- tetragonal NdCuSi in P4/nmm: BEEF-vdW (remark: doubtful: the cell isn't fully relaxed) E_f -0.5 eV per atom
- rhombohedral Pt2NiSi3 in R3m: r²SCAN+rVV10 E_f -0.4 eV per atom
- cubic K2SnI6 in Fm-3m: PBEsol E_f -1.0 eV per atom
- Au4Pd4Ge in I4/mmm: MACE-MPA-0 (machine-learned potential) E_f -0.1 eV per atom
- orthorhombic VGe2 in Fddd: AM05 (remark: doubtful: it includes the strain energy of another functional's geometry) E_f -0.2 eV per atom
- tetragonal Zr4VGe3 in I4/mcm: vdW-DF3-opt1 E_f -0.8 eV per atom
- triclinic Cd2SnPbP3Sb in P1: r2SCAN E_f 0.0 eV per atom
- Sr3Al2In4 in C2/m: SG4 (remark: doubtful: it includes the strain energy of another functional's geometry) E_f -0.4 eV per atom